{"formula": "Sr2Au3As", "sg": "Imm2", "case": "(120) surface", "xc": "r2SCAN", "surface energy σ [J m⁻²]": 0.71}
{"formula": "Zr2Ni6Cu", "sg": "C2/m", "case": "(110) surface, no spin", "xc": "r2SCAN", "surface energy σ [J m⁻²]": 2.33}
{"formula": "Li3Au13", "sg": "Amm2", "case": "(111) facet", "xc": "r2SCAN", "surface energy σ [J m⁻²]": 0.84}
{"formula": "hydrogen chloride phase III", "case": "(221) facet", "xc": "r2SCAN+rVV10", "surface energy σ [J m⁻²]": 0.14}
{"formula": "Hf2Zn", "sg": "I4/mmm", "case": "(107) facet", "xc": "r2SCAN+rVV10", "surface energy σ [J m⁻²]": 2.19}
{"formula": "GdPdSi3", "sg": "P2/m", "case": "(111) facet", "xc": "r2SCAN+rVV10", "surface energy σ [J m⁻²]": 1.33}
{"formula": "Ba4OF6", "sg": "P42/nmc", "case": "(201) facet", "xc": "r2SCAN", "surface energy σ [J m⁻²]": 0.37}
{"formula": "rubidium pentasulfide", "sg": "P212121", "case": "(110) facet", "xc": "r2SCAN+rVV10", "surface energy σ [J m⁻²]": 0.26}
{"formula": "tantalum tetraiodide", "sg": "C2/m", "case": "(323) facet", "xc": "r2SCAN+rVV10", "surface energy σ [J m⁻²]": 0.24}
{"formula": "η-AuSn4", "sg": "Ccce", "case": "(111) surface", "xc": "r2SCAN", "surface energy σ [J m⁻²]": 0.43}
{"formula": "monoclinic aluminum niobate", "case": "(010) facet", "xc": "r2SCAN", "surface energy σ [J m⁻²]": 1.05}
{"formula": "Mo5Cr11", "sg": "Pm", "case": "(20-1) surface, no spin", "xc": "LDA", "surface energy σ [J m⁻²]": 3.56}
{"formula": "CaCu2SiSeS3", "sg": "Cm", "case": "(11-1) facet", "xc": "r2SCAN", "surface energy σ [J m⁻²]": 0.50}
{"formula": "YCu2Sn2", "sg": "P4/nmm", "case": "(111) facet", "xc": "r2SCAN", "surface energy σ [J m⁻²]": 0.93}
{"formula": "Mg2CdZn2S5", "sg": "Cmc21", "case": "(510) facet", "xc": "r2SCAN", "surface energy σ [J m⁻²]": 0.53}
{"formula": "Sc3SbSe2", "sg": "C2/c", "case": "(131) facet", "xc": "r2SCAN", "surface energy σ [J m⁻²]": 0.47}
{"formula": "Hg2ZnTe3", "sg": "Imm2", "case": "(132) facet", "xc": "r2SCAN+rVV10", "surface energy σ [J m⁻²]": 0.31}
{"formula": "NaIn5S8", "sg": "R-3m", "case": "(10-14) surface", "xc": "r2SCAN+rVV10", "surface energy σ [J m⁻²]": 0.56}
{"formula": "Ca2La2MgTi3O12", "sg": "P1", "case": "(100) facet", "xc": "r2SCAN", "surface energy σ [J m⁻²]": 1.27}
{"formula": "lanthanum diarsenide", "sg": "P21/c", "case": "(12-1) facet", "xc": "r2SCAN", "surface energy σ [J m⁻²]": 0.82}
{"formula": "FeCoB", "sg": "Fmmm", "case": "(103) facet", "xc": "r2SCAN", "surface energy σ [J m⁻²]": 2.82}
{"formula": "TmTaB4", "sg": "Pbam", "case": "(041) facet", "xc": "r2SCAN", "surface energy σ [J m⁻²]": 2.35}
{"formula": "ZrOsSi", "sg": "Pnma", "case": "(101) facet", "xc": "r2SCAN", "surface energy σ [J m⁻²]": 2.14}
{"formula": "NdFe2Ge2", "sg": "I4/mmm", "case": "(105) facet", "xc": "r2SCAN", "surface energy σ [J m⁻²]": 1.37}
{"formula": "BaGa4O7", "sg": "C2/c", "case": "(100) facet", "xc": "r2SCAN", "surface energy σ [J m⁻²]": 1.10}
{"formula": "In2Bi", "sg": "P63/mmc", "case": "(10-10) surface", "xc": "r2SCAN+rVV10", "remark": "perhaps lowered by a distortion", "surface energy σ [J m⁻²]": 0.48}
{"formula": "Ti5Ir3", "sg": "P4/mmm", "case": "(104) facet", "xc": "r2SCAN", "surface energy σ [J m⁻²]": 2.14}
{"formula": "ZnScGaO4", "sg": "P4322", "case": "(001) facet", "xc": "r2SCAN+rVV10", "surface energy σ [J m⁻²]": 1.48}
{"formula": "ScTiGe4", "sg": "Amm2", "case": "(013) facet", "xc": "r2SCAN", "surface energy σ [J m⁻²]": 1.15}
{"formula": "RbNbO3", "sg": "P4mm", "case": "(100) surface", "xc": "r2SCAN", "surface energy σ [J m⁻²]": 0.77}
{"formula": "calcium gallate", "sg": "P21/c", "case": "(10-1) facet", "xc": "r2SCAN", "surface energy σ [J m⁻²]": 1.19}
{"formula": "manganese tungstate", "sg": "P2/c", "case": "(010) facet", "xc": "r2SCAN+U", "surface energy σ [J m⁻²]": 0.53}